DFT results

| Crystal | Space group | System | Functional | Surface formation energy [J/m^2] |
|---|---|---|---|---|
| Ni2HfSb | P63/mmc | (10-11) surface, no spin | r²SCAN | 0.65 |
| B1 BrRb (210) surface | - | - | r²SCAN | 0.19 |
| Ti3NbTl2C2 | P3m1 | (01-11) surface | r2SCAN+rVV10 | 2.16 |
| CGeTa3 (130) surface | Cmcm, #63 | - | r²SCAN | 1.70 |
| Mn3O8P2 (011) surface | P21/c, #14 | - | r2SCAN+rVV10 | 0.68 |
| yttrium germanide Y2Ge | P-62m, #189 | (21-30)-oriented surface | r²SCAN | 1.17 |
| intermetallic Co8Ni3 (112) surface | C2/m, #12 | - | r²SCAN | 2.51 |
| Fe3CoAl4 | P4/mmm | (001) surface | r²SCAN | 2.66 |
| intermetallic Sc2Ni2In (100) surface | P4/mbm, #127 | spin-paired calculation | r²SCAN | 1.58 |
| Ti4CoN2 | C2/m | (102) surface | r2SCAN+rVV10 | 1.88 |
| lanthanum magnesium oxide La3MgO | Pm-3m, #221 | (211)-oriented surface | r²SCAN | 0.98 |
| GeSe2Sr (110) surface | Pmc21, #26 | - | r2SCAN+rVV10 | 0.49 |